CoCuCrS4 (P222); DFT (LDA); calculated band gap: 0.00 eV
Ta3W2C5 (Immm, no. 71), (010) surface plane, 8.8 Å thick; r2SCAN+D3(BJ); calculated band gap: 0.00 eV
CaCoPdGe2 (I-4m2, no. 119); hybrid DFT (HSE06); calculated band gap: 0.00 eV
Sc3Rh4Cu (R-3m, no. 166), (10-10) surface plane, 5.1 Å thick; HSE12; calculated band gap: 0.00 eV
CaF2-type FeSi2, (110) surface plane, 7.6 Å thick; r2SCAN+rVV10; calculated band gap: 0.00 eV; vs experiment: bulk FeSi2 (β, Cmce): band gap 0.85 eV (direct)
Pd2AuCu3 (P4/mmm, no. 123); hybrid DFT (HSE06); calculated band gap: 0.00 eV
Pb3SSe2 (P-3m1, no. 164), (11-20) surface plane, 4.3 Å thick; optB86b-vdW; calculated band gap: 1.51 eV
Ir8Rh (I4/mmm), (100) surface, 8.1 Å film; HISS; calculated band gap: 0.00 eV
LiCN (Pnma), (010) surface, 9.1 Å film; hybrid DFT (HSE06); calculated band gap: 7.51 eV
RhPt2Al3 (P4/mmm, no. 123), (110) surface plane, 6.2 Å thick; hybrid DFT (HSE06); calculated band gap: 0.00 eV
RuRh3 (I4/mmm, no. 139), (100) surface plane, 7.5 Å thick; hybrid DFT (HSE06); calculated band gap: 0.00 eV
Sr2Ti2As2OF2 (I4/mmm, no. 139); r2SCAN+SOC; calculated band gap: 0.00 eV